First-principles data

We ran LDA on AgTaO3 with the perovskite structure (R-3c, fully optimized at zero pressure, pseudocubic axes ordered a ≤ b ≤ c, single-domain fixed-cell response at 0 K) (remark: the same calculation in r2SCAN+rVV10 missed its lab check; the soft mode is very sensitive to the pseudopotentials) and found that its ΔD/(ε_0 ΔE) along c between E = ±1 MV/cm is 154, its induced polarization along c at 1 MV/cm is 13.57 μC/cm2 and its c-axis energy storage density (ESD) at 1 MV/cm is 5.69 J/cm³. When perovskite BaTiO3 with 1 Ba for Ti and 1 O vacancy in 8 formula units (lowest arrangement found, stress-free, space group Cm, pseudocubic axes a ≤ b ≤ c, single domain at 0 K and fixed strain) is calculated with GGA-PBEsol (remark: the same calculation in r2SCAN+rVV10 missed its lab check; the cell is polar, so this may be a frozen ferroelectric's response), the relative permittivity ε_r in the b direction from the D–E chord between ±1 MV/cm is 76.4, the electric-field-induced polarisation at 1 MV/cm along the stiffer of +b and −b is 5.42 μC/cm2, the energy storage density at 1 MV/cm along b, in the stiffer direction is 2.57 J/cm³, the change in polarization on applying 1 MV/cm along the softer of the ±b directions is 7.93 μC/cm2 and the W_st (1 MV/cm, E ∥ b, softer sense) is 2.72 J/cm³. We ran r²SCAN+rVV10 with PBEsol's Born charges and ε∞ on a (001)-oriented anatase TiO2/HfO2 superlattice (2 and 2 cation planes in turn, stress-free, space group P21/m, the ideal anatase cell's axes a ≤ b, single domain at 0 K and fixed strain) (remark: this method missed its lab check) and found that its secant permittivity along the layer normal between ±1 MV/cm is 16.7, its dielectric polarisation induced along the layer normal by a 1 MV cm⁻¹ field is 1.39 μC/cm2 and its dielectric energy density under a field of 1 MV/cm applied normal to the layers is 0.70 J/cm³. When a rutile TiO2 supercell (8 formula units) with 1 B substituting for Ti and 1 F for O (most stable configuration found, fully relaxed cell, P1 symmetry, parent rutile axes a ≤ b, monodomain response at 0 K and fixed strain) is calculated with r²SCAN+rVV10 with PBEsol's Born charges and ε∞ (remark: this method missed its lab check; the cell is polar, so this may be a frozen ferroelectric's response; undoped rutile TiO2 comes out much too soft), the relative permittivity ε_r in the b direction from the D–E chord between ±1 MV/cm is 79.4, the electric-field-induced polarisation at 1 MV/cm along the stiffer of +b and −b is 6.77 μC/cm2, the energy storage density at 1 MV/cm along b, in the stiffer direction is 3.33 J/cm³, the change in polarization on applying 1 MV/cm along the softer of the ±b directions is 7.10 μC/cm2 and the W_st (1 MV/cm, E ∥ b, softer sense) is 3.54 J/cm³. When perovskite SrTiO3 with 1 La for Sr and 1 Na for Sr in 4 formula units (lowest arrangement found, stress-free, space group P1, pseudocubic axes a ≤ b ≤ c, single domain at 0 K and fixed strain) is calculated with r²SCAN+rVV10 with PBEsol's Born charges and ε∞ (remark: this method missed its lab check; functionals disagree on how polar it is; the soft mode is very sensitive to the pseudopotentials; the cell is polar, so this may be a frozen ferroelectric's response; its symmetry isn't settled; omits the quantum motion that keeps real SrTiO3 non-polar), the relative permittivity ε_r in the b direction from the D–E chord between ±1 MV/cm is 212, the electric-field-induced polarisation at 1 MV/cm along the stiffer of +b and −b is 17.02 μC/cm2, the energy storage density at 1 MV/cm along b, in the stiffer direction is 5.38 J/cm³, the change in polarization on applying 1 MV/cm along the softer of the ±b directions is 20.29 μC/cm2 and the W_st (1 MV/cm, E ∥ b, softer sense) is 5.90 J/cm³. When rutile TiO2 with 1 Ti replaced by Hf in a supercell of 8 formula units (film with 0% biaxial strain in the (001) plane, C2/m symmetry, ideal rutile frame with a ≤ b, single-domain state at constant strain and 0 K) is calculated with LDA (remark: the same calculation in r2SCAN+rVV10 missed its lab check; undoped rutile TiO2 comes out much too soft), the large-signal ε_r (E ⊥ film plane, ±1 MV/cm) is 202, the induced OOP polarization at a bias field of 1 MV/cm is 17.76 μC/cm2 and the volumetric energy storage density (ESD) at 1 MV/cm applied across the film thickness is 8.42 J/cm³. When rutile TiO2 with 2 La for Ti and 2 interstitial Li in 8 formula units (lowest arrangement found, stress-free, space group Ima2, the ideal rutile cell's axes a ≤ b, single domain at 0 K and fixed strain) is calculated with r²SCAN+rVV10 with PBEsol's Born charges and ε∞ (remark: this method missed its lab check; the cell is polar, so this may be a frozen ferroelectric's response; undoped rutile TiO2 comes out much too soft), the relative permittivity ε_r in the b direction from the D–E chord between ±1 MV/cm is 34.7, the field-induced polarization along b at 1 MV/cm is 2.99 μC/cm2 and the energy stored per unit volume in a 1 MV/cm field parallel to b is 1.49 J/cm³. We ran r²SCAN+rVV10 with PBEsol's Born charges and ε∞ on KNbO3 with the perovskite structure ((001) film at +2% biaxial strain, space group Amm2, pseudocubic axes a ≤ b, single domain at 0 K and fixed strain) (remark: this method missed its lab check; the cell is polar, so this may be a frozen ferroelectric's response) and found that its large-signal ε_r (E ⊥ film plane, ±1 MV/cm) is 93.1, its induced OOP polarization at a bias field of 1 MV/cm is 8.15 μC/cm2 and its volumetric energy storage density (ESD) at 1 MV/cm applied across the film thickness is 3.87 J/cm³. When TiO2 in the rutile structure with Al on 2 of the Ti sites and 1 O site left vacant in 16 formula units (lowest-energy configuration found, (100) film under +1% biaxial strain, space group P1, ideal rutile axes, single domain, 0 K, constant strain) is calculated with GGA-PBEsol (remark: the same calculation in r2SCAN+rVV10 missed its lab check; the rutile cell can't hold a distortion that may lower it; the cell is polar, so this may be a frozen ferroelectric's response; undoped rutile TiO2 comes out much too soft), the large-signal ε_r (E ⊥ film plane, ±1 MV/cm) is 91.7, the out-of-plane induced polarization at 1 MV/cm (stiffer sense) is 7.80 μC/cm2 and the ESD (1 MV/cm, field normal to film, stiffer sense) is 3.89 J/cm³. When Ruddlesden-Popper-type Sr2SnO4 (stress-free, space group P42/ncm, the ideal Ruddlesden-Popper cell's axes a ≤ b, single domain at 0 K and fixed strain) is calculated with LDA (remark: not checked against measurements), the relative permittivity ε_r in the b direction from the D–E chord between ±1 MV/cm is 15.6, the field-induced polarization along b at 1 MV/cm is 1.29 μC/cm2 and the energy stored per unit volume in a 1 MV/cm field parallel to b is 0.65 J/cm³. We ran r²SCAN+rVV10 with PBEsol's Born charges and ε∞ on an anatase TiO2 supercell of 16 formula units with 1 Sr and 2 Ta substituting for Ti (space group C2, lowest-energy configuration sampled, fully relaxed at zero pressure, a ≤ b in the parent anatase frame, single domain, strain held fixed, 0 K) (remark: this method missed its lab check) and found that its relative permittivity ε_r in the b direction from the D–E chord between ±1 MV/cm is 48.0, its electric-field-induced polarisation at 1 MV/cm along the stiffer of +b and −b is 4.12 μC/cm2, its energy storage density at 1 MV/cm along b, in the stiffer direction is 2.05 J/cm³, its change in polarization on applying 1 MV/cm along the softer of the ±b directions is 4.20 μC/cm2 and its W_st (1 MV/cm, E ∥ b, softer sense) is 2.09 J/cm³. When SrTiO3 with the perovskite structure ((001) film clamped to the lattice of SrMoO3, space group Ima2, pseudocubic axes a ≤ b, single domain at 0 K and fixed strain) is calculated with GGA-PBEsol (remark: the same calculation in r2SCAN+rVV10 missed its lab check; the cell is polar, so this may be a frozen ferroelectric's response; omits the quantum motion that keeps real SrTiO3 non-polar), the large-signal ε_r (E ⊥ film plane, ±1 MV/cm) is 124, the induced OOP polarization at a bias field of 1 MV/cm is 10.91 μC/cm2 and the volumetric energy storage density (ESD) at 1 MV/cm applied across the film thickness is 5.05 J/cm³.